Computed values

PBEsol on rescaled r2SCAN geometries gives the C-O pair (C off-centre on a vacant Ni site and O off-centre on a vacant Ni site) in NiSi [Pnma] (MnP type structure, 96-site supercell, 2.59 Å apart, on lattice sites 3.85 Å apart, sharing 2 host neighbours, C beside 4 Si and 1 Ni, O beside 3 Si) (remark: not checked against measurements; may include binding to the vacancies beside the guests; the interaction reaches far, so further shells and periodic images may matter) a binding energy of the complex (positive if association is favoured) of 0.078 eV.
RPBE on rescaled r2SCAN geometries predicts that the Mo-F pair (Mo on Ru's site and F off-centre on a vacant Ru site) in Ru [P63/mmc] (96-site supercell) (remark: the same calculation in r2SCAN missed its lab check on indium's pairs in Cu and Ag; may include binding to the vacancy beside F; the interaction reaches far, so further shells and periodic images may matter) has an Eb of the most stable configuration found (Eb > 0 for attraction) of 0.410 eV.
PBEsol on rescaled r2SCAN geometries gives a pair of substitutional nickel (replacing copper) and interstitial boron atoms in Cu [Fm-3m] (supercell, N_sites = 108) (remark: not checked against measurements; the lone B has another site of nearly the same energy) an Eb of the most stable configuration found (Eb > 0 for attraction) of 0.445 eV.
PBEsol on rescaled r2SCAN geometries gives a pair of substitutional tungsten (replacing molybdenum) and interstitial nitrogen atoms in Mo [Im-3m] (cell with 108 lattice sites, defect–defect distance 3.93 Å, 1 bridging host atom, N 6-fold coordinated to Mo) (remark: not checked against measurements) a binding energy of the complex (positive if association is favoured) of -0.030 eV.